PBEsol on rescaled r2SCAN geometries gives an added argon atom in amorphous Ta$_{4}$N$_{5}$ (mean over sampled cells, zero-point vibrations neglected) (remark: not checked against measurements; a cell of the glass isn't fully settled; the settled glass's own saddles weren't calculated, which makes the barrier unsure; a most stable site has a host atom moved to another place, and a lower one may have been missed; leaves out a cell with no converged saddle; for H in metallic glasses such barriers are mostly above the measured ones; a learned potential made the glass) a diffusion barrier of 4.99 eV.
RPBE on rescaled r2SCAN geometries predicts that an added chlorine atom in amorphous Ta$_{50}$N$_{32}$O$_{18}$ (in one cell, at the highest saddle of the easiest endless path, with nearby atoms Ta 2.30, Ta 2.33, Ta 2.45, N 2.48, N 2.62, Ta 2.65, Ta 2.90 Å away, without zero-point energy) (remark: not checked against measurements; a cell of the glass isn't fully settled; the settled glass's own saddles weren't calculated, which makes the barrier unsure; a most stable site has a host atom moved to another place, and a lower one may have been missed; an unconverged hop may be higher; for H in metallic glasses such barriers are mostly above the measured ones; a learned potential made the glass) has a diffusion barrier of 4.61 eV.
RPBE on rescaled r2SCAN geometries predicts that an added nitrogen atom in amorphous Ru$_{70}$Ta$_{30}$ (in one cell, at the highest saddle of the easiest endless path, with nearby atoms Ru 1.97, Ru 2.00, Ru 2.01, Ru 2.09, Ta 2.13, Ta 2.59 Å away, without zero-point energy) (remark: not checked against measurements; the glass itself settled at a site, which makes this unsure; a most stable site has a host atom moved to another place, and a lower one may have been missed; for H in metallic glasses such barriers are mostly above the measured ones; a learned potential made the glass) has a diffusion barrier of 1.45 eV.
r²SCAN gives an added chlorine atom in amorphous W$_{2}$C (in one cell, at the highest saddle of the easiest endless path, with nearby atoms W 2.38, W 2.39, W 2.41, W 2.43, C 2.55, C 2.55, C 2.60, W 2.82 Å away, without zero-point energy) (remark: not checked against measurements; a most stable site has a host atom moved to another place, and a lower one may have been missed; for H in metallic glasses such barriers are mostly above the measured ones; a learned potential made the glass) a diffusion barrier of 3.33 eV.
r²SCAN predicts that an added carbon atom in amorphous Ta$_{4}$N (mean over sampled cells, zero-point vibrations neglected) (remark: not checked against measurements; a cell of the glass isn't fully settled; the settled glass's own saddles weren't calculated, which makes the barrier unsure; a most stable site has a host atom moved to another place, and a lower one may have been missed; the glass itself settled at a site, which makes this unsure; for H in metallic glasses such barriers are mostly above the measured ones; a learned potential made the glass) has a diffusion barrier of 2.51 eV.
PBEsol on rescaled r2SCAN geometries gives an added boron atom in amorphous Ti$_{35}$Si$_{22}$N$_{43}$ (mean over sampled cells, zero-point vibrations neglected) (remark: not checked against measurements; a most stable site has a host atom moved to another place, and a lower one may have been missed; an unconverged hop may be higher; for H in metallic glasses such barriers are mostly above the measured ones; a learned potential made the glass) a diffusion barrier of 2.02 eV.
PBEsol on rescaled r2SCAN geometries gives an extra C atom in amorphous W36Si14N50 (in one cell, at the highest saddle of the easiest endless path, with nearby atoms N 1.96, W 1.97, W 2.09, W 2.13 Å away, without zero-point energy) (remark: not checked against measurements; a cell of the glass isn't fully settled; the settled glass's own saddles weren't calculated, which makes the barrier unsure; a most stable site has a host atom moved to another place, and a lower one may have been missed; for H in metallic glasses such barriers are mostly above the measured ones; a learned potential made the glass) a diffusion barrier of 3.44 eV.
PBEsol on rescaled r2SCAN geometries predicts that an added nitrogen atom in amorphous Ta$_{75}$Si$_{25}$ (single supercell, highest transition state along the optimal percolating route, d(Si) = 1.82 Å, d(Ta) = 2.12, 2.14, 2.36, 2.44, 2.65 Å, no ZPE) (remark: not checked against measurements; the glass itself settled at a site, which makes this unsure; a most stable site has a host atom moved to another place, and a lower one may have been missed; for H in metallic glasses such barriers are mostly above the measured ones; a learned potential made the glass) has a diffusion barrier of 2.67 eV.
PBEsol on rescaled r2SCAN geometries gives an added chlorine atom in amorphous Al$_{60}$Ti$_{40}$ (in one cell, at the highest saddle of the easiest endless path, with nearby atoms Ti 2.26, Al 2.29, Ti 2.33, Ti 2.34 Å away, without zero-point energy) (remark: not checked against measurements; a most stable site has a host atom moved to another place, and a lower one may have been missed; for H in metallic glasses such barriers are mostly above the measured ones; a learned potential made the glass) a diffusion barrier of 1.90 eV.
r²SCAN gives an added boron atom in amorphous Ta$_{2}$N (in one cell, at the highest saddle of the easiest endless path, with nearby atoms N 1.55, Ta 2.19, Ta 2.20, Ta 2.31, Ta 2.33, Ta 2.34, Ta 2.77 Å away, without zero-point energy) (remark: not checked against measurements; a most stable site has a host atom moved to another place, and a lower one may have been missed; an unconverged hop may be higher; for H in metallic glasses such barriers are mostly above the measured ones; a learned potential made the glass) a diffusion barrier of 2.95 eV.
RPBE on rescaled r2SCAN geometries predicts that an added helium atom in amorphous WSi$_{2}$ (single cell, highest saddle of the easiest percolating path, neighbours W 2.05, Si 2.21, Si 2.36 Å, no ZPE) (remark: not checked against measurements; a most stable site has a host atom moved to another place, and a lower one may have been missed; for H in metallic glasses such barriers are mostly above the measured ones; a learned potential made the glass) has a diffusion barrier of 2.52 eV.